{"formula": "bare (100) face of TiN", "case": "pyrrole adsorbed, 1.16 nm² surface unit cell", "xc": "r²SCAN+rVV10", "shortest distance from the molecule's C to the surface's Ti [Å]": 2.96, "net Bader charge of the adsorbed molecule [e]": 0.00}